DFT results

With r2SCAN with HSE06's shift, we obtain for glassy Si-Ca-Al-Ge-O (cation ratio Si:Ca:Al:Ge = 57:18:13:12) (remark: a learned potential made the glass) a computed E$_{Tauc}$ of 5.94 eV and a refractive index at a wavelength of 633 nm of 1.566.
Calculations on glassy Al$_{28.2}$Si$_{12.1}$O$_{45.9}$N$_{13.7}$ with r2SCAN with HSE06's shift (remark: a learned potential made the glass) yield a computed E$_{Tauc}$ of 5.35 eV and a refractive index at a wavelength of 633 nm of 1.736.
With r2SCAN with HSE06's shift, we obtain for glassy silver-silicon-sulfur (14 at.% Ag, 27 at.% Si and 59 at.% S) (remark: a learned potential made the glass; this method failed a lab check: Tauc gap, between like materials) a computed E$_{Tauc}$ of 2.78 eV.
Calculations on glassy Ti-Hf-Zr-Al-O (cation ratio Ti:Hf:Zr:Al = 46:25:24:5) with r2SCAN with HSE06's shift (remark: a learned potential made the glass) yield a computed E$_{Tauc}$ of 4.25 eV and a refractive index at a wavelength of 633 nm of 2.243.
With r2SCAN with HSE06's shift, we obtain for amorphous Al62Hf26Sr12 oxide (remark: a learned potential made the glass) a computed E$_{Tauc}$ of 5.85 eV and a refractive index at a wavelength of 633 nm of 1.791.
Calculations on glassy Ge$_{2}$SiTe$_{3}$Se$_{4}$ with r2SCAN with HSE06's shift (remark: a learned potential made the glass; this method failed a lab check: Tauc gap, between like materials) yield a computed E$_{Tauc}$ of 1.08 eV.
Calculations on glassy Ta-Ti-Pb-O (cation ratio Ta:Ti:Pb = 50:30:20) with r2SCAN with HSE06's shift (remark: a learned potential made the glass) yield a computed E$_{Tauc}$ of 4.08 eV and a refractive index at a wavelength of 633 nm of 2.248.
With r2SCAN with HSE06's shift, we obtain for glassy germanium-arsenic-tellurium-sulfur (24 at.% Ge, 15 at.% As, 29 at.% Te and 32 at.% S) (remark: a learned potential made the glass; this method failed a lab check: Tauc gap, between like materials) a computed E$_{Tauc}$ of 0.979 eV.
With r2SCAN with HSE06's shift, we obtain for glassy Bi-Al-Zn-O (cation ratio Bi:Al:Zn = 63:24:13) (remark: a learned potential made the glass) a computed E$_{Tauc}$ of 3.28 eV and a refractive index at a wavelength of 633 nm of 2.271.
With r2SCAN with HSE06's shift, we obtain for glassy Zn-Ge-W-O (cation ratio Zn:Ge:W = 56:24:20) (remark: a learned potential made the glass) a computed E$_{Tauc}$ of 3.98 eV and a refractive index at a wavelength of 633 nm of 1.936.
Calculations on glassy Si$_{19.9}$Al$_{7.1}$Y$_{6.8}$Zr$_{3.8}$O$_{51.2}$N$_{11.2}$ with r2SCAN with HSE06's shift (remark: a learned potential made the glass) yield a computed E$_{Tauc}$ of 4.80 eV and a refractive index at a wavelength of 633 nm of 1.766.
With r2SCAN with HSE06's shift, we obtain for amorphous Hf63Mg37 oxynitride with 50% N (remark: a learned potential made the glass) a computed E$_{Tauc}$ of 3.40 eV and a refractive index at a wavelength of 633 nm of 2.310.
With r2SCAN with HSE06's shift, we obtain for amorphous Hf52Si48 oxynitride with 50% N (remark: a learned potential made the glass) a computed E$_{Tauc}$ of 3.73 eV and a refractive index at a wavelength of 633 nm of 2.174.
Calculations on glassy Ta-Pb-Ti-O (cation ratio Ta:Pb:Ti = 50:45:5) with r2SCAN with HSE06's shift (remark: a learned potential made the glass) yield a computed E$_{Tauc}$ of 3.89 eV and a refractive index at a wavelength of 633 nm of 2.209.
With r2SCAN with HSE06's shift, we obtain for amorphous Ge59Ta31Zr5Te5 oxide (remark: a learned potential made the glass) a computed E$_{Tauc}$ of 4.94 eV and a refractive index at a wavelength of 633 nm of 1.863.
With r2SCAN with HSE06's shift, we obtain for glassy Si$_{25.1}$Al$_{8.8}$B$_{4}$Y$_{2}$O$_{36.1}$N$_{24.1}$ (remark: a learned potential made the glass) a computed E$_{Tauc}$ of 5.15 eV and a refractive index at a wavelength of 633 nm of 1.760.
With r2SCAN with HSE06's shift, we obtain for glassy Si-B-Mg-O (cation ratio Si:B:Mg = 68:26:6) (remark: a learned potential made the glass) a computed E$_{Tauc}$ of 7.57 eV and a refractive index at a wavelength of 633 nm of 1.490.
With r2SCAN with HSE06's shift, we obtain for glassy Si-B-O (cation ratio Si:B = 67:33) (remark: a learned potential made the glass) a computed E$_{Tauc}$ of 8.30 eV and a refractive index at a wavelength of 633 nm of 1.458.
Calculations on glassy Bi-Ti-Pb-O (cation ratio Bi:Ti:Pb = 41:38:21) with r2SCAN with HSE06's shift (remark: a learned potential made the glass) yield a computed E$_{Tauc}$ of 3.52 eV and a refractive index at a wavelength of 633 nm of 2.384.
Calculations on amorphous Ge50Si8S42 with r2SCAN with HSE06's shift (remark: a learned potential made the glass; this method failed a lab check: Tauc gap, between like materials) yield a computed E$_{Tauc}$ of 0.729 eV.
Calculations on glassy germanium-antimony-tellurium-sulfur (17 at.% Ge, 20 at.% Sb, 16 at.% Te and 47 at.% S) with r2SCAN with HSE06's shift (remark: a learned potential made the glass; this method failed a lab check: Tauc gap, between like materials) yield a computed E$_{Tauc}$ of 1.41 eV.
With r2SCAN with HSE06's shift, we obtain for glassy Si$_{35.4}$O$_{52.3}$N$_{12.3}$ (remark: a learned potential made the glass) a computed E$_{Tauc}$ of 5.73 eV and a refractive index at a wavelength of 633 nm of 1.585.
Calculations on glassy Si$_{36.5}$B$_{2.7}$O$_{27.9}$N$_{32.8}$ with r2SCAN with HSE06's shift (remark: a learned potential made the glass) yield a computed E$_{Tauc}$ of 4.63 eV and a refractive index at a wavelength of 633 nm of 1.764.
Calculations on amorphous Si80B20 oxynitride with 70% N with r2SCAN with HSE06's shift (remark: a learned potential made the glass) yield a computed E$_{Tauc}$ of 4.62 eV and a refractive index at a wavelength of 633 nm of 1.880.